CeO (space group Fm-3m, No. 225) by r2SCAN+U -> unscreened intraband plasma energy 5.33 eV, position of the lowest plasmon resonance 4.19 eV, width of the transparency window above the plasmon 0.00 eV, localized surface plasmon resonance quality factor −ε1/ε2 at 633 nm 0.85, solar absorptance of an opaque sample 35 %, visible light transmittance of a 10 nm film 48 %
double perovskite Sr2NiReO6 by r2SCAN+U -> unscreened intraband plasma energy 1.43 eV, minimum unscreened ħω_p over polarizations 1.24 eV, position of the lowest plasmon resonance 0.90 eV, width of the transparency window above the plasmon 2.39 eV, solar absorptance of an opaque sample 82 %, visible light transmittance of a 10 nm film 90 %
AuAlBi (space group P4/nmm) by r2SCAN -> unscreened intraband plasma energy 7.05 eV, minimum unscreened ħω_p over polarizations 6.29 eV, position of the lowest plasmon resonance 11.47 eV, localized surface plasmon resonance quality factor −ε1/ε2 at 633 nm 0.58, solar absorptance of an opaque sample 26 %, visible light transmittance of a 10 nm film 16 %
NbNi2Pd3 (space group Cmmm) by r2SCAN -> unscreened intraband plasma energy 3.56 eV, minimum unscreened ħω_p over polarizations 2.64 eV, solar absorptance of an opaque sample 37 %, visible light transmittance of a 10 nm film 12 %, width of the energy range where the principal components of Re ε differ in sign 0.00 eV, avg. Im ε_inter for λ from 800 to 2500 nm 46
Sr3Al2Si3 (space group Cmcm, No. 63) by r2SCAN -> unscreened intraband plasma energy 2.62 eV, minimum unscreened ħω_p over polarizations 1.86 eV, position of the lowest plasmon resonance 1.42 eV, width of the transparency window above the plasmon 0.00 eV, solar absorptance of an opaque sample 56 %, visible light transmittance of a 10 nm film 32 %
Ru4PdGa5 (space group P4/mmm, No. 123) by r2SCAN -> unscreened intraband plasma energy 5.72 eV, minimum unscreened ħω_p over polarizations 4.12 eV, position of the lowest plasmon resonance 19.55 eV, solar absorptance of an opaque sample 42 %, visible light transmittance of a 10 nm film 37 %, width of the energy range where the principal components of Re ε differ in sign 0.00 eV
Ca2NiRhGe4 (space group Amm2, No. 38) by r2SCAN -> unscreened intraband plasma energy 4.73 eV, minimum unscreened ħω_p over polarizations 3.94 eV, position of the lowest plasmon resonance 15.94 eV, solar absorptance of an opaque sample 45 %, visible light transmittance of a 10 nm film 37 %, width of the energy range where the principal components of Re ε differ in sign 0.00 eV
Zr12AuIn3 (space group P4/mmm, No. 123) by r2SCAN -> unscreened intraband plasma energy 3.16 eV, minimum unscreened ħω_p over polarizations 2.91 eV, position of the lowest plasmon resonance 15.79 eV, localized surface plasmon resonance quality factor −ε1/ε2 at 633 nm 0.31, solar absorptance of an opaque sample 37 %, visible light transmittance of a 10 nm film 24 %
Ca3Pd4Ge4 (space group I-43m, No. 217) by r2SCAN -> unscreened intraband plasma energy 3.66 eV, position of the lowest plasmon resonance 12.75 eV, localized surface plasmon resonance quality factor −ε1/ε2 at 633 nm 0.13, solar absorptance of an opaque sample 45 %, visible light transmittance of a 10 nm film 32 %, avg. Im ε_inter for λ from 800 to 2500 nm 25
La5Se5S (space group C2/m, No. 12) by r2SCAN+rVV10 -> unscreened intraband plasma energy 3.42 eV, minimum unscreened ħω_p over polarizations 2.74 eV, position of the lowest plasmon resonance 1.58 eV, width of the transparency window above the plasmon 0.26 eV, solar absorptance of an opaque sample 64 %, visible light transmittance of a 10 nm film 79 %
Sr2Au2Ge (space group C2/m, No. 12) by r2SCAN -> unscreened intraband plasma energy 2.40 eV, minimum unscreened ħω_p over polarizations 1.20 eV, position of the lowest plasmon resonance 3.41 eV, width of the transparency window above the plasmon 0.00 eV, localized surface plasmon resonance quality factor −ε1/ε2 at 633 nm 0.31, solar absorptance of an opaque sample 46 %
Mg2AgZn (space group Pmmm) by r2SCAN -> unscreened intraband plasma energy 7.86 eV, minimum unscreened ħω_p over polarizations 7.71 eV, position of the lowest plasmon resonance 10.24 eV, localized surface plasmon resonance quality factor −ε1/ε2 at 633 nm 2.0, solar absorptance of an opaque sample 17 %, visible light transmittance of a 10 nm film 20 %
TiV2W (space group P4/mmm) by r2SCAN -> unscreened intraband plasma energy 5.92 eV, minimum unscreened ħω_p over polarizations 5.80 eV, position of the lowest plasmon resonance 10.80 eV, localized surface plasmon resonance quality factor −ε1/ε2 at 633 nm 0.01, solar absorptance of an opaque sample 38 %, visible light transmittance of a 10 nm film 23 %
TaVSn (space group I4mm, No. 107) by r2SCAN -> unscreened intraband plasma energy 3.65 eV, minimum unscreened ħω_p over polarizations 3.54 eV, position of the lowest plasmon resonance 18.38 eV, solar absorptance of an opaque sample 45 %, visible light transmittance of a 10 nm film 18 %, width of the energy range where the principal components of Re ε differ in sign 0.00 eV
Pd3BiP (space group Pnma, No. 62) by r2SCAN -> unscreened intraband plasma energy 3.32 eV, minimum unscreened ħω_p over polarizations 3.19 eV, position of the lowest plasmon resonance 17.31 eV, localized surface plasmon resonance quality factor −ε1/ε2 at 633 nm 0.36, solar absorptance of an opaque sample 37 %, visible light transmittance of a 10 nm film 24 %
CuMn2O6 (space group P-31m, No. 162) by r2SCAN+U -> unscreened intraband plasma energy 1.48 eV, position of the lowest plasmon resonance 9.55 eV, solar absorptance of an opaque sample 68 %, visible light transmittance of a 10 nm film 52 %, avg. Im ε_inter for λ from 800 to 2500 nm 8.9
YZrGe (space group P4/nmm) by r2SCAN -> unscreened intraband plasma energy 2.91 eV, minimum unscreened ħω_p over polarizations 1.83 eV, position of the lowest plasmon resonance 15.37 eV, solar absorptance of an opaque sample 51 %, visible light transmittance of a 10 nm film 24 %, width of the energy range where the principal components of Re ε differ in sign 0.00 eV
Sc2PdIn (space group P4/mmm, No. 123) by r2SCAN -> unscreened intraband plasma energy 4.48 eV, minimum unscreened ħω_p over polarizations 4.34 eV, position of the lowest plasmon resonance 12.27 eV, solar absorptance of an opaque sample 48 %, visible light transmittance of a 10 nm film 39 %, width of the energy range where the principal components of Re ε differ in sign 0.00 eV
CaAuGaAl2 (space group I4mm, No. 107) by r2SCAN -> unscreened intraband plasma energy 5.40 eV, minimum unscreened ħω_p over polarizations 5.32 eV, position of the lowest plasmon resonance 13.19 eV, solar absorptance of an opaque sample 42 %, visible light transmittance of a 10 nm film 15 %, width of the energy range where the principal components of Re ε differ in sign 0.00 eV
Y8GaAs3Se4 (space group R-3m, No. 166) by r2SCAN -> unscreened intraband plasma energy 3.45 eV, minimum unscreened ħω_p over polarizations 3.38 eV, position of the lowest plasmon resonance 16.38 eV, solar absorptance of an opaque sample 64 %, visible light transmittance of a 10 nm film 61 %, width of the energy range where the principal components of Re ε differ in sign 0.00 eV
Nb5Ru6Sb (space group Immm, No. 71) by r2SCAN -> unscreened intraband plasma energy 2.97 eV, minimum unscreened ħω_p over polarizations 2.00 eV, position of the lowest plasmon resonance 23.18 eV, solar absorptance of an opaque sample 41 %, visible light transmittance of a 10 nm film 11 %, width of the energy range where the principal components of Re ε differ in sign 0.00 eV
BaAuGa3 (space group I4mm, No. 107) by r2SCAN -> unscreened intraband plasma energy 5.39 eV, minimum unscreened ħω_p over polarizations 4.47 eV, position of the lowest plasmon resonance 11.84 eV, localized surface plasmon resonance quality factor −ε1/ε2 at 633 nm 0.71, solar absorptance of an opaque sample 37 %, visible light transmittance of a 10 nm film 33 %
Ag2CuAl (space group P4mm, No. 99) by r2SCAN -> unscreened intraband plasma energy 7.57 eV, minimum unscreened ħω_p over polarizations 7.06 eV, position of the lowest plasmon resonance 10.41 eV, localized surface plasmon resonance quality factor −ε1/ε2 at 633 nm 1.1, solar absorptance of an opaque sample 25 %, visible light transmittance of a 10 nm film 27 %
Mg5Pd6Al (space group Immm) by r2SCAN -> unscreened intraband plasma energy 7.08 eV, minimum unscreened ħω_p over polarizations 6.84 eV, position of the lowest plasmon resonance 15.06 eV, localized surface plasmon resonance quality factor −ε1/ε2 at 633 nm 1.4, solar absorptance of an opaque sample 24 %, visible light transmittance of a 10 nm film 48 %
Y3Au2Ga7 (space group Cmmm, No. 65) by r2SCAN -> unscreened intraband plasma energy 4.54 eV, minimum unscreened ħω_p over polarizations 2.79 eV, position of the lowest plasmon resonance 13.90 eV, localized surface plasmon resonance quality factor −ε1/ε2 at 633 nm 0.21, solar absorptance of an opaque sample 38 %, visible light transmittance of a 10 nm film 21 %
SrTl2 (space group P6_3/mmc, No. 194) by r2SCAN -> unscreened intraband plasma energy 2.64 eV, minimum unscreened ħω_p over polarizations 2.48 eV, position of the lowest plasmon resonance 9.82 eV, localized surface plasmon resonance quality factor −ε1/ε2 at 633 nm 0.31, solar absorptance of an opaque sample 38 %, visible light transmittance of a 10 nm film 18 %
CaMgGa (space group P-62m, No. 189) by r2SCAN -> unscreened intraband plasma energy 4.12 eV, minimum unscreened ħω_p over polarizations 3.31 eV, position of the lowest plasmon resonance 11.98 eV, localized surface plasmon resonance quality factor −ε1/ε2 at 633 nm 0.34, solar absorptance of an opaque sample 37 %, visible light transmittance of a 10 nm film 25 %
BaIrAgGa2 (space group P4/mmm) by r2SCAN -> unscreened intraband plasma energy 2.77 eV, minimum unscreened ħω_p over polarizations 2.23 eV, position of the lowest plasmon resonance 11.88 eV, solar absorptance of an opaque sample 63 %, visible light transmittance of a 10 nm film 34 %, width of the energy range where the principal components of Re ε differ in sign 0.00 eV
Eu3Rh8B6 (space group Fmmm, No. 69) by r2SCAN -> unscreened intraband plasma energy 2.62 eV, minimum unscreened ħω_p over polarizations 2.31 eV, position of the lowest plasmon resonance 13.57 eV, solar absorptance of an opaque sample 47 %, visible light transmittance of a 10 nm film 28 %, width of the energy range where the principal components of Re ε differ in sign 0.00 eV
ZrIr2Si2 (space group P4/nmm, No. 129) by r2SCAN -> unscreened intraband plasma energy 3.91 eV, minimum unscreened ħω_p over polarizations 2.94 eV, position of the lowest plasmon resonance 21.73 eV, solar absorptance of an opaque sample 49 %, visible light transmittance of a 10 nm film 23 %, width of the energy range where the principal components of Re ε differ in sign 0.00 eV
CrNiRh2 (space group Pmmm) by r2SCAN -> unscreened intraband plasma energy 5.10 eV, minimum unscreened ħω_p over polarizations 4.46 eV, position of the lowest plasmon resonance 9.16 eV, localized surface plasmon resonance quality factor −ε1/ε2 at 633 nm 0.52, solar absorptance of an opaque sample 27 %, visible light transmittance of a 10 nm film 15 %
Y2Rh3GaSi4 (space group P-4m2, No. 115) by r2SCAN -> unscreened intraband plasma energy 4.58 eV, minimum unscreened ħω_p over polarizations 2.76 eV, position of the lowest plasmon resonance 17.74 eV, localized surface plasmon resonance quality factor −ε1/ε2 at 633 nm 0.18, solar absorptance of an opaque sample 42 %, visible light transmittance of a 10 nm film 36 %